At the PBEsol level, the Si(001) surface with 2 added Sn and 2 added H (configuration 242480) shows an energy referenced to the starting point of -0.63 eV.